Calculated properties

Compound; System; Theory; Remark; Result
Pt(MeCp)Me3 adsorbed on β-Si3N4(0001) with 6.0 OH and 6.0 NH per nm²; coverage 0.67 per nm², intact; rev-vdW-DF2//r2SCAN+rVV10; "not checked against measurements; the surface is metastable, as it has a lower form"; adsorption energy (negative if bound) -0.55 eV
C2H4 on the (111) surface of rhodium precovered with 4.0 carbon atoms per nm²; surface cell area 1.01 nm²; RPBE//rev-vdW-DF2; the same calculation in rev-vdW-DF2 missed its lab check on clean surfaces; "adsorption energy E_ads (negative = bound) -0.38 eV; weakening of adsorption relative to the clean surface (positive if weaker) 0.13 eV"
CH3CH2CH2CH3 on the silicon-terminated (021) surface of C49-phase TiSi2 (lattice parameters a < c < b); -; optB88-vdW//rev-vdW-DF2; the same calculation in rev-vdW-DF2 missed its lab check; "adsorption energy E_ads (negative = bound) -0.45 eV; E_form using CH4 gas and H2 gas as references 1.51 eV"
SiMe3Cl adsorbed on TiN(111), with a full layer of NH in the places of the next N; coverage 1.08 per nm², intact; RPA@PBEsol//r2SCAN+rVV10; "not checked against measurements; an idealized termination"; adsorption energy (negative if bound) -0.38 eV
GaBr3 on clean Cu(111); associative (non-dissociative) adsorption at 1.14 nm⁻²; vdW-DF2; "the same calculation in r2SCAN+rVV10 missed its lab check; counts from the monomer, though the vapour can be largely dimers; at best metastable, as a reacted form is lower in r2SCAN+rVV10"; adsorption energy (negative if bound) -1.30 eV
HfCl4/MgO(100), clean surface; associative (non-dissociative) adsorption at 0.71 nm⁻²; ωB97M-V//r2SCAN+rVV10; "not checked against measurements; a bond of the surface opens"; adsorption energy (negative if bound) -2.57 eV
Sn(NMe2)4 adsorbed on Ru(0001), with a quarter layer of O in hcp hollows (2×2); associative (non-dissociative) adsorption at 0.99 nm⁻²; vdW-DF2; "not checked against measurements; at best metastable, as a reacted form is lower in r2SCAN+rVV10; a bond of the surface opens"; adsorption energy (negative if bound) -1.87 eV
bare m-ZrO2(-111) with adsorbed CO2; associative (non-dissociative) adsorption at 0.75 nm⁻²; RPBE-D3//r2SCAN+rVV10; -; adsorption energy (negative if bound) -0.51 eV
NEt3 adsorbed on α-cristobalite SiO2(101) with 4.9 single silanols per nm²; associative (non-dissociative) adsorption at 0.61 nm⁻²; r2SCAN+rVV10; this method missed its lab check; adsorption energy (negative if bound) -1.03 eV
SiMe3(OMe) adsorbed on hydroxylated α-Al2O3(0001), with 15.3 bridging OH per nm²; associative (non-dissociative) adsorption at 0.73 nm⁻²; HSE06-D3//r2SCAN+rVV10; not checked against measurements; adsorption energy (negative if bound) -0.80 eV
Ti(OMe)4 adsorbed on bare NiSi(010), in the setting Pnma, whose b is the shortest axis; associative (non-dissociative) adsorption at 0.89 nm⁻²; rev-vdW-DF2; "not checked against measurements; may include a relaxation of the slab itself; partly dissociated, with a bond stretched by over 18%; the thin slab distorts; counts from the monomer, though the vapour can be largely dimers; the surface is metastable, as it has a lower form"; adsorption energy (negative if bound) -3.04 eV
SiCl4 adsorbed on AlN(10-10), with one NH2 on each top Al and one H on each top N; coverage 1.08 per nm², intact; rev-vdW-DF2//r2SCAN+rVV10; not checked against measurements; adsorption energy (negative if bound) -0.85 eV
H2O adsorbed on Si-terminated TaSi2(10-12); -; rev-vdW-DF2; this method missed its lab check; adsorption energy E_ads (negative = bound) -0.43 eV
atomic Cl adsorbed on fluorinated rutile SnO2(110), with 4.7 terminal F and 4.7 bridging F per nm²; at an adsorbate coverage of 0.78 per square nanometre; ωB97M-V//r2SCAN+rVV10; "not checked against measurements; depends on the slab's thickness"; "adsorption energy (negative if bound) -0.15 eV; ΔE_ads relative to ½ Cl2(g) 1.10 eV"
CH2CO(ads) on Pt(111); -; optB88-vdW//rev-vdW-DF2; the same calculation in rev-vdW-DF2 missed its lab check; "adsorption energy E_ads (negative = bound) -1.83 eV; formation energy relative to CH4(g), H2O(g) and H2(g) 1.95 eV"
HI adsorbed on bare Ir(111); coverage 0.98 per nm², intact; RPBE; "the same calculation in r2SCAN+rVV10 missed its lab check; at best metastable, as a reacted form is lower in r2SCAN+rVV10"; adsorption energy (negative if bound) -0.09 eV
(benzene)(1,3-cyclohexadiene)ruthenium adsorbed on Si0.5Ge0.5(100)-(2×1), with one H on each dimer atom; coverage 0.82 per nm², intact; rev-vdW-DF2//r2SCAN+rVV10; "not checked against measurements; one random arrangement of the alloy; at best metastable, as a reacted form is lower in r2SCAN+rVV10"; adsorption energy (negative if bound) -0.55 eV
Mo(N(CH3)2)4 adsorbed on Mo(110) precovered with 1.7 N(CH3)2 per nm²; surface cell area 1.75 nm²; optB88-vdW//rev-vdW-DF2; the same calculation in rev-vdW-DF2 missed its lab check on clean surfaces; adsorption energy E_ads (negative = bound) -3.69 eV
W(CO)6 on clean anatase TiO2(101); associative (non-dissociative) adsorption at 0.86 nm⁻²; RPBE-D3//r2SCAN+rVV10; not checked against measurements; adsorption energy (negative if bound) -0.56 eV
Pt(MeCp)Me3 adsorbed on a free sheet of graphene; associative (non-dissociative) adsorption at 0.77 nm⁻²; r2SCAN+rVV10; not checked against measurements; adsorption energy (negative if bound) -0.54 eV
Ru(acac)3 adsorbed on 4H-SiC(0001), with one OH on each top Si atom; coverage 0.56 per nm², intact; r2SCAN+rVV10; "not checked against measurements; an idealized termination"; adsorption energy (negative if bound) -0.72 eV
SF6 adsorbed on fluorinated monoclinic HfO2(-111), with 18.3 F per nm²; coverage 0.76 per nm², intact; RPBE-D3//r2SCAN+rVV10; "not checked against measurements; the surface is metastable, as it has a lower form"; adsorption energy (negative if bound) -0.14 eV
SiMe3(NHSiMe3) adsorbed on Si(111), with one CH3 on each top Si atom; coverage 0.87 per nm², intact; rev-vdW-DF2//r2SCAN+rVV10; not checked against measurements; adsorption energy (negative if bound) -0.41 eV
WO2 adsorbed on W(110); -; r2SCAN+rVV10//rev-vdW-DF2; the same calculation in rev-vdW-DF2 missed its lab check; "adsorption energy E_ads (negative = bound) -6.92 eV; formation energy referenced to solid W and gas-phase H2O and H2 -2.13 eV"
ZrCp(NMe2)3 adsorbed on bare Ti(0001); associative (non-dissociative) adsorption at 0.84 nm⁻²; vdW-DF2; "the same calculation in r2SCAN+rVV10 missed its lab check; at best metastable, as a reacted form is lower in r2SCAN+rVV10"; adsorption energy (negative if bound) -1.58 eV
SiCl4/TaC(100), clean surface; associative (non-dissociative) adsorption at 0.78 nm⁻²; r2SCAN+rVV10; this method missed its lab check; adsorption energy (negative if bound) -2.39 eV
H2S on hydroxylated β-Ga2O3(010) (5.8 terminal and 5.8 bridging OH per nm²); associative (non-dissociative) adsorption at 0.73 nm⁻²; RPA+rSE@PBEsol//r2SCAN+rVV10; not checked against measurements; adsorption energy (negative if bound) -0.56 eV
CH3COOH* on bare GaAs(110); associative (non-dissociative) adsorption at 0.74 nm⁻²; rev-vdW-DF2//r2SCAN+rVV10; the same calculation in r2SCAN+rVV10 missed its lab check; adsorption energy (negative if bound) -0.86 eV
Al-terminated γ-TiAl(110) surface with adsorbed Al(CH3CH(CH2)CH3)2F; -; r2SCAN+rVV10//rev-vdW-DF2; "the same calculation in rev-vdW-DF2 missed its lab check; the slab's lower magnetic state isn't used"; "adsorption energy E_ads (negative = bound) -1.93 eV; formation energy referenced to solid Al and gas-phase CH4, HF and H2 2.49 eV"
SiBrCl3 adsorbed on Si-terminated Mo5Si3(110); -; rev-vdW-DF2; this method missed its lab check; "adsorption energy E_ads (negative = bound) -0.44 eV; energy of formation from HCl(g), SiH4(g), HBr(g) and H2(g) -3.54 eV"
Hf(NMe2)4 adsorbed on GaN(0001), with NH2 on three in four of the top Ga atoms and NH3 on the rest; coverage 0.95 per nm², intact; rev-vdW-DF2//r2SCAN+rVV10; "not checked against measurements; the slab has an unscreened polarization field"; adsorption energy (negative if bound) -0.60 eV
ZrCp(NMe2)3 adsorbed on bare Co(0001); associative (non-dissociative) adsorption at 0.68 nm⁻²; r2SCAN+rVV10; this method missed its lab check; adsorption energy (negative if bound) -2.52 eV